Calculated properties

## B2 CsBr(110) surface, 12.0-Å-thick slab
PBE+D3(BJ) results
remark: doubtful: it includes the strain energy of another functional's geometry
surface energy: 0.25 J/m2

## CdHg2Te3 (space group Imm2), (010) surface, 13.8 Å film
AM05 results
electron affinity: 4.08 eV

## zinc-blende Si0.5Ge0.5
HSE06 results
calculated band gap: 1.16 eV
experiment: Si0.5Ge0.5 (alloy, amorphous): optical gap 1.45 eV (film, hydrogenated a-Si,Ge:H, about 50 at.% Ge, glow discharge, Tauc plot)

## Al4Se3S (space group P3m1), Sn substituting for Al (site 3 of 4), 1 in 16
SCAN results
calculated widest gap near the Fermi level: 1.311 eV
calculated gap between filled and empty levels: 0.000 eV